DFT results

MgCd3Se3Te [P3m1] / PET-OMAD-S+D3(BJ) (machine-learned potential) / modulus of rigidity (Hill average) 11.94 GPa / VRH-averaged elastic modulus E 33.17 GPa / c11 66.25 GPa / c12 44.80 GPa / c13 37.58 GPa / c33 76.84 GPa
BaSrPbRuO6 [F-43m] / DFT (PBEsol) (remark: not the ground state) / ΔH_f -1.80 eV per atom
Ta3W2Si3 [Imm2] / DFT (PBEsol) / ΔH_f -0.10 eV per atom
Mn2IrCo2PdGa2 [Fmm2] / BEEF-vdW / electronic DOS in a window of about ±0.4 eV centered on the Fermi energy 0.479 states/eV per atom / spin polarization near the Fermi level 23.84 % / highest spin moment of any atom 3.496 Bohr magnetons